Calculated properties

Crystal, Symmetry, System, Method, Remark, Result
AlTi, "P-6m2, No. 187", "(11-20) surface, 8.5-Å-thick slab", DFT (LDA), doubtful: it includes the strain energy of another functional's geometry, E_surf 1.8 J m-2
PdCo, "P-6m2, No. 187", "(11-20) surface, 4.0-Å-thick slab", DFT-PBEsol, -, E_surf 2.2 J m-2
SnHfO4, "P-42_1m, No. 113", "(100) surface, 7.3-Å-thick slab", HSE06@PBE, -, calculated minimum vertical band gap 3.877 eV
B6PN5, P31m, "neutral B vacancy (next to 3 N), 36-atom cell", DFT-PBEsol, "doubtful: the moment doesn't fit the electron count, so bands are partly filled on this k-mesh", M_tot per cell 0.778 Bohr magnetons; largest on-site spin moment 0.135 Bohr magnetons